| Compound | Space group | Case | measured | Method | Remark | Calculated band gap [eV] |
|---|---|---|---|---|---|---|
| α-MgCl$_{2}$ | - | isolated sheet, 2 monolayers | bulk MgCl2 (R-3m): band gap 9.2 eV | HSE06@PBE | - | 7.31 |
| (110) GeCSi$_{4}$ surface | P$\bar{1}$ | 13.8 Å thick film | - | PBEsol | doubtful: the gap is so narrow that the bands may be crossed or inverted | 0.06 |
| ordered Cd$_{0.5}$Hg$_{0.5}$Te | - | slab cut parallel to the (11$\bar{2}$0) plane, ≈9-Å-thick layer, film plane {110} in the underlying cubic frame, outermost Te exchanged for S | - | HSE06 | - | 1.27 |
| (10$\bar{1}$0) ordered Sc$_{0.5}$Al$_{0.5}$N surface | R$\bar{3}$m | 3.5 Å thick film | - | RPBE | - | 1.68 |
| Ta$_{2}$HfC$_{3}$ | I4/mmm | - | - | LDA | - | 0.00 |
| ordered ZnSn$_{0.25}$Ge$_{0.25}$Si$_{0.5}$O$_{3}$ | R3 | - | - | PBEsol | - | 2.61 |
| HfIr$_{3}$ | - | slab cut parallel to the (111) plane, ~9 Å thick | - | PBE | - | 0.00 |
| Li$_{2}$AgAlN$_{2}$ | Pmn2$_{1}$ | - | - | PBE | - | 0.37 |
| HgMg2SeTe2 | Imm2 | - | - | HSE06@PBE | - | 1.77 |
| TiMoGe$_{2}$Si$_{2}$ | C2 | - | - | PBE | - | 0.00 |
| (110) WAl$_{4}$ surface | I4/m | 13.9 Å thick film | - | WC | - | 0.00 |
| ordered InSe$_{0.5}$S$_{0.5}$ | Pmn2$_{1}$ | - | - | HSE06@PBE | - | 1.90 |
| (100) rutile HfO$_{2}$ surface | - | 12.1 Å thick film | bulk HfO2 (monoclinic, P21/c): band gap 5.7 eV | HSE06@PBE | - | 5.81 |
| (0001) alpha-quartz SiO$_{2}$ surface | - | 9.2 Å thick film | bulk SiO2 (quartz, P3121): band gap 9.0 eV (approximate) | PBE | - | 3.60 |
| Mg$_{2}$CaCl$_{6}$ | C2/m | isolated sheet, 2 monolayers | - | r2SCAN+D3(BJ) | - | 6.03 |
| AuSe | - | slab cut parallel to the (010) plane, ~8 Å thick | - | LDA | - | 0.00 |